formula, symmetry, case, functional, net spin on all the B atoms [electrons], net spin on all the Be atoms [electrons], net spin on all the N atoms [electrons]
h-BN, P63/mmc, "Be on B's site, at the measured lattice, charge 0, spin 1/2, about C2v symmetry", DD-PBE0 on HSE06 geometries, -0.07, -0.01, 1.08